the gas-phase reaction MoOF4 + SiH3OH → Mo(OSiH3)(OH)F4, second reactant: a molecular model of a lone silanol, in its smallest model; surface modeled: silica; r²SCAN-D4//ωB97X-D3(BJ) (ωB97X-V for some structures) (remark: not checked against measurements); activation enthalpy at 298 K (from separated reactants, singlet path): 61.6 kJ/mol
the gas-phase reaction HfCl4 + Si(NH2)3 → HfCl3 + SiCl(NH2)3, second reactant: a molecular model of a K centre, which is a threefold Si with an unpaired electron; surface modeled: silicon nitride; r²SCAN-D4//ωB97X-D3(BJ) (remark: not checked against measurements; the saddle lies below the separated products; another of the model's groups binds in the highest saddle, which may lie too low; strong spin-orbit coupling is left out); activation enthalpy at 298 K (from separated reactants, doublet path): -67.2 kJ/mol